compound, system, functional, remark, mean initial-state O 1s binding-energy shift (relative to the same atoms without the defect) [eV]
a-InGaZnO4 (cooling rate 3 K/ps), "14 O atoms (those within 4 Å of the defect) at an O vacancy holding one H (charge +1; as H on metal; the missing O was bonded to 1 Ga and 3 Zn; nearest metals Ga at 1.8 Å, Zn at 1.9 Å, Zn at 2.9 Å, Zn at 3.1 Å and Ga at 3.3 Å)", DFT (r2SCAN), "not checked against measurements; a learned potential made the glass; includes a lasting rearrangement of the glass; without the cell's charged background, about 0.2 eV higher per unit of positive charge", 0.07